First-principles data

According to PBEsol+DMFT, MnNi<sub>5</sub>P (space group #123) has a largest long-lived d-shell local moment in the paramagnetic state of 3.642 μ_B and a maximum equal-time d-shell moment of 3.783 μ_B. According to PBEsol+DMFT, iron replacing tin in Mn<sub>2</sub>CoSn (space group #216) (doped with 12.5% iron) has a largest long-lived d-shell local moment in the paramagnetic state of 3.482 μ_B and a maximum equal-time d-shell moment of 3.640 μ_B. According to PBEsol+DMFT, Mg<sub>5</sub>RhIn<sub>2</sub> (space group #38) has a largest long-lived d-shell local moment in the paramagnetic state of 0.048 μ_B, a maximum equal-time d-shell moment of 1.042 μ_B and a quasiparticle mass enhancement factor m*/m<sub>b</sub> of 1.032. At the PBEsol+DMFT level, Sc<sub>2</sub>Mn<sub>2</sub>CSi<sub>2</sub>(100) (space group #139) (9.4 Å slab) shows a largest long-lived d-shell local moment in the paramagnetic state of 2.400 μ_B and a maximum equal-time d-shell moment of 2.847 μ_B. According to PBEsol+DMFT, chlorine replacing selenium in RbCrSe<sub>2</sub> (space group #164) (site fraction 1/18) has a largest long-lived d-shell local moment in the paramagnetic state of 3.627 μ_B and a maximum equal-time d-shell moment of 3.781 μ_B. According to PBEsol+DMFT, HfCoAs (space group #62) has a largest long-lived d-shell local moment in the paramagnetic state of 0.101 μ_B, a maximum equal-time d-shell moment of 1.381 μ_B and a quasiparticle mass enhancement factor m*/m<sub>b</sub> of 1.248. At the PBEsol+DMFT level, L12 PtNi<sub>3</sub>(311) (space group #221) (5.4 Å slab) shows a largest long-lived d-shell local moment in the paramagnetic state of 0.798 μ_B, a maximum equal-time d-shell moment of 1.063 μ_B and a quasiparticle mass enhancement factor m*/m<sub>b</sub> of 3.639. At the PBEsol+DMFT level, BaSrFe<sub>2</sub>Rh<sub>2</sub>P<sub>4</sub> (space group #21) shows a largest long-lived d-shell local moment in the paramagnetic state of 0.207 μ_B, a maximum equal-time d-shell moment of 1.744 μ_B and a quasiparticle mass enhancement factor m*/m<sub>b</sub> of 1.213. At the PBEsol+DMFT level, Zr substituting for Nb in L12 NbRu3 (space group Pm-3m) (11.1% Zr) shows a largest long-lived d-shell local moment in the paramagnetic state of 0.170 μ_B and a maximum equal-time d-shell moment of 1.705 μ_B. According to PBEsol+DMFT, Ho<sub>2</sub>Fe<sub>6</sub>BC<sub>3</sub> (space group #187) has a largest long-lived d-shell local moment in the paramagnetic state of 0.383 μ_B, a maximum equal-time d-shell moment of 1.727 μ_B and a quasiparticle mass enhancement factor m*/m<sub>b</sub> of 1.523. According to PBEsol+DMFT, CrFe2Rh3 (space group Cmmm) has a largest long-lived d-shell local moment in the paramagnetic state of 2.269 μ_B and a maximum equal-time d-shell moment of 2.646 μ_B. At the PBEsol+DMFT level, MgVO<sub>3</sub>(110) (space group #63) (4.7 Å slab) shows a largest long-lived d-shell local moment in the paramagnetic state of 0.948 μ_B and a maximum equal-time d-shell moment of 1.590 μ_B. According to PBEsol+DMFT, CoPt<sub>4</sub> (space group #166) has a largest long-lived d-shell local moment in the paramagnetic state of 1.386 μ_B, a maximum equal-time d-shell moment of 1.824 μ_B and a quasiparticle mass enhancement factor m*/m<sub>b</sub> of 2.111. At the PBEsol+DMFT level, lithium replacing magnesium in Mg<sub>4</sub>NiCu (space group #124) (doped with 12.5% lithium) shows a largest long-lived d-shell local moment in the paramagnetic state of 0.027 μ_B and a maximum equal-time d-shell moment of 0.834 μ_B. At the PBEsol+DMFT level, LuFeNO(110) (space group #123) (6.9 Å slab) shows a largest long-lived d-shell local moment in the paramagnetic state of 3.812 μ_B and a maximum equal-time d-shell moment of 3.843 μ_B. At the PBEsol+DMFT level, HfVO<sub>4</sub>(001) (space group #14) (4.9 Å slab) shows a largest long-lived d-shell local moment in the paramagnetic state of 0.963 μ_B and a maximum equal-time d-shell moment of 1.582 μ_B. According to PBEsol+DMFT, a neutral oxygen vacancy (site 1 of 4) in NaCu<sub>2</sub>H<sub>2</sub>Se<sub>2</sub>O<sub>10</sub> (space group #12) (supercell size: 34 atoms) has a largest long-lived d-shell local moment in the paramagnetic state of 0.977 μ_B and a maximum equal-time d-shell moment of 1.147 μ_B. According to PBEsol+DMFT, PdNiSn (space group #11) has a largest long-lived d-shell local moment in the paramagnetic state of 0.056 μ_B, a maximum equal-time d-shell moment of 0.965 μ_B and a quasiparticle mass enhancement factor m*/m<sub>b</sub> of 1.290. At the PBEsol+DMFT level, a neutral Se-on-Te antisite (site 7 of 7) in WV3SeTe7 (space group R3m) (36-atom cell) shows a largest long-lived d-shell local moment in the paramagnetic state of 0.795 μ_B and a maximum equal-time d-shell moment of 1.998 μ_B. At the PBEsol+DMFT level, MnHfSb<sub>2</sub>(10-10) (space group #164) (3.4 Å slab) shows a largest long-lived d-shell local moment in the paramagnetic state of 3.619 μ_B and a maximum equal-time d-shell moment of 3.741 μ_B. At the PBEsol+DMFT level, SrRuO3 (space group I4/mcm) shows a largest long-lived d-shell local moment in the paramagnetic state of 1.189 μ_B and a maximum equal-time d-shell moment of 1.842 μ_B. At the PBEsol+DMFT level, inverse trirutile Cr<sub>2</sub>TeO<sub>6</sub>(001) (4.6 Å slab) shows a largest long-lived d-shell local moment in the paramagnetic state of 2.898 μ_B and a maximum equal-time d-shell moment of 3.036 μ_B. According to PBEsol+DMFT, tin replacing aluminum in MoPd<sub>6</sub>Al (space group #123) (site fraction 1/4) has a largest long-lived d-shell local moment in the paramagnetic state of 0.844 μ_B and a maximum equal-time d-shell moment of 2.005 μ_B. According to PBEsol+DMFT, FeGa<sub>3</sub> (space group #136) has a largest long-lived d-shell local moment in the paramagnetic state of 0.000 μ_B and a maximum equal-time d-shell moment of 1.670 μ_B.